Simulation summary

the Boltzmann equation for a metal (on r2SCAN's electron-phonon coupling, with PBEsol's spin-orbit correction) run on Sc5SbSe5 (space group Cm), spin-orbit: if heavy finished: phonon-limited resistivity at 300 K = 33.74 μΩ cm, phonon-limited resistivity at 300 K along the best direction in r2SCAN, with any correction for spin-orbit coupling = 31.26 μΩ cm, ratio of the highest to the lowest resistivity by direction in r2SCAN, with any correction for spin-orbit coupling = 1.14, mean free path of electrons at 300 K in r2SCAN, with any correction for spin-orbit coupling = 6.4 nm, Drude lifetime of the electrons at 300 K in r2SCAN, with any correction for spin-orbit coupling = 11.9 fs, resistivity at 300 K of a square wire 8 nm wide in r2SCAN, with any correction for spin-orbit coupling = 59.3 μΩ cm
phonons alone in PBEsol, with the spins held in order, at 300 K run on Al2Co3Fe (space group P4/mmm, tetragonal) finished: phonon-limited resistivity at 300 K = 5.76 μΩ cm
the Boltzmann equation for a metal (on r2SCAN's electron-phonon coupling, with PBEsol's spin-orbit correction) run on La2SrTe3 (space group C2/m, monoclinic), spin-orbit: if heavy finished: phonon-limited resistivity at 300 K = 44.99 μΩ cm, phonon-limited resistivity at 300 K along the best direction in r2SCAN, with any correction for spin-orbit coupling = 42.07 μΩ cm, ratio of the highest to the lowest resistivity by direction in r2SCAN, with any correction for spin-orbit coupling = 1.23, mean free path of electrons at 300 K in r2SCAN, with any correction for spin-orbit coupling = 5.5 nm, Drude lifetime of the electrons at 300 K in r2SCAN, with any correction for spin-orbit coupling = 9.6 fs, resistivity at 300 K of a square wire 8 nm wide in r2SCAN, with any correction for spin-orbit coupling = 71.5 μΩ cm
phonons alone in PBEsol, with the spins held in order, at 300 K run on MgMnPd6 (space group I4mm, tetragonal) finished: phonon-limited resistivity at 300 K = 18.67 μΩ cm
the Boltzmann equation for a metal (on r2SCAN's electron-phonon coupling, with PBEsol's spin-orbit correction) run on Re2Ta2W3 (space group I4/mmm, tetragonal), spin-orbit: if heavy finished: phonon-limited resistivity at 300 K = 25.15 μΩ cm, phonon-limited resistivity at 300 K along the best direction in r2SCAN, with any correction for spin-orbit coupling = 21.82 μΩ cm, ratio of the highest to the lowest resistivity by direction in r2SCAN, with any correction for spin-orbit coupling = 1.66, mean free path of electrons at 300 K in r2SCAN, with any correction for spin-orbit coupling = 10.4 nm, Drude lifetime of the electrons at 300 K in r2SCAN, with any correction for spin-orbit coupling = 11.8 fs, resistivity at 300 K of a square wire 8 nm wide in r2SCAN, with any correction for spin-orbit coupling = 45.0 μΩ cm
phonons alone in r2SCAN, at 300 K run on AlNi2Si3 (space group P-4m2, tetragonal), spin-orbit: if heavy finished: phonon-limited resistivity at 300 K = 5.48 μΩ cm, mean free path of electrons at 300 K = 28.0 nm
the Boltzmann equation for a metal (on r2SCAN's electron-phonon coupling, with PBEsol's spin-orbit correction) run on HfSi2 (space group Fddd), spin-orbit: if heavy finished: phonon-limited resistivity at 300 K = 11.91 μΩ cm, phonon-limited resistivity at 300 K along the best direction in r2SCAN, with any correction for spin-orbit coupling = 10.66 μΩ cm, ratio of the highest to the lowest resistivity by direction in r2SCAN, with any correction for spin-orbit coupling = 1.20, mean free path of electrons at 300 K = 11.6 nm, Drude lifetime of the electrons at 300 K in r2SCAN, with any correction for spin-orbit coupling = 12.1 fs, resistivity at 300 K of a square wire 8 nm wide in r2SCAN, with any correction for spin-orbit coupling = 22.0 μΩ cm [measured: HfSi2 (orthorhombic, Cmcm): resistivity = 60 μΩ cm (298 K)]
phonons alone in PBEsol, with the spins held in order, at 300 K run on Fe3GeTa2 (space group R-3m, rhombohedral) finished: phonon-limited resistivity at 300 K = 139.60 μΩ cm, phonon-limited mean free path of electrons at 300 K = 1.4 nm
the Boltzmann equation for a metal (on r2SCAN's electron-phonon coupling, with PBEsol's spin-orbit correction) run on Ba2Au3Si (space group Imm2), spin-orbit: if heavy finished: phonon-limited resistivity at 300 K = 67.87 μΩ cm, phonon-limited resistivity at 300 K along the best direction in r2SCAN, with any correction for spin-orbit coupling = 36.81 μΩ cm, ratio of the highest to the lowest resistivity by direction in r2SCAN, with any correction for spin-orbit coupling = 12.39, mean free path of electrons at 300 K in r2SCAN, with any correction for spin-orbit coupling = 5.2 nm, Drude lifetime of the electrons at 300 K in r2SCAN, with any correction for spin-orbit coupling = 9.9 fs, resistivity at 300 K of a square wire 8 nm wide in r2SCAN, with any correction for spin-orbit coupling = 49.5 μΩ cm
phonons alone in PBEsol, with the spins held in order, at 300 K run on CsCl-type CoFe finished: phonon-limited resistivity at 300 K = 2.44 μΩ cm, phonon-limited mean free path of electrons at 300 K = 59.9 nm [measured: CoFe (phase not stated): resistivity = 7 μΩ cm (nominal 50% Fe, 50% Co alloy (Permendur))]
the Boltzmann equation for a metal (on r2SCAN's electron-phonon coupling, with PBEsol's spin-orbit correction) run on SSb4Sc5 (space group I4/m, tetragonal), spin-orbit: if heavy finished: phonon-limited resistivity at 300 K = 34.69 μΩ cm, phonon-limited resistivity at 300 K along the best direction in r2SCAN, with any correction for spin-orbit coupling = 31.45 μΩ cm, ratio of the highest to the lowest resistivity by direction in r2SCAN, with any correction for spin-orbit coupling = 1.39, mean free path of electrons at 300 K in r2SCAN, with any correction for spin-orbit coupling = 9.2 nm, Drude lifetime of the electrons at 300 K in r2SCAN, with any correction for spin-orbit coupling = 14.8 fs, resistivity at 300 K of a square wire 8 nm wide in r2SCAN, with any correction for spin-orbit coupling = 63.3 μΩ cm
phonons alone in r2SCAN, at 300 K run on CdInNa2 (space group Pmma, orthorhombic), spin-orbit: if heavy finished: phonon-limited resistivity at 300 K = 20.70 μΩ cm, mean free path of electrons at 300 K in r2SCAN, with any correction for spin-orbit coupling = 9.7 nm
phonons alone in PBEsol, with the spins held in order, at 300 K run on Co6FeMn (space group P4/mmm, tetragonal) finished: phonon-limited resistivity at 300 K = 6.31 μΩ cm, phonon-limited mean free path of electrons at 300 K = 29.9 nm
the Boltzmann equation for a metal (on r2SCAN's electron-phonon coupling, with PBEsol's spin-orbit correction) run on Cu2Hf (space group I4/mmm, tetragonal), spin-orbit: if heavy finished: phonon-limited resistivity at 300 K = 37.87 μΩ cm, phonon-limited resistivity at 300 K along the best direction in r2SCAN, with any correction for spin-orbit coupling = 33.10 μΩ cm, ratio of the highest to the lowest resistivity by direction in r2SCAN, with any correction for spin-orbit coupling = 1.61, mean free path of electrons at 300 K in r2SCAN, with any correction for spin-orbit coupling = 7.5 nm, Drude lifetime of the electrons at 300 K in r2SCAN, with any correction for spin-orbit coupling = 14.4 fs, resistivity at 300 K of a square wire 8 nm wide in r2SCAN, with any correction for spin-orbit coupling = 52.8 μΩ cm
the Boltzmann equation for a metal (on r2SCAN's electron-phonon coupling, with PBEsol's spin-orbit correction) run on Sc3MgIr2 (space group P-3m1), spin-orbit: if heavy finished: phonon-limited resistivity at 300 K = 17.53 μΩ cm, phonon-limited resistivity at 300 K along the best direction in r2SCAN, with any correction for spin-orbit coupling = 16.10 μΩ cm, ratio of the highest to the lowest resistivity by direction in r2SCAN, with any correction for spin-orbit coupling = 1.33, mean free path of electrons at 300 K in r2SCAN, with any correction for spin-orbit coupling = 13.2 nm, Drude lifetime of the electrons at 300 K in r2SCAN, with any correction for spin-orbit coupling = 26.4 fs, resistivity at 300 K of a square wire 8 nm wide in r2SCAN, with any correction for spin-orbit coupling = 38.7 μΩ cm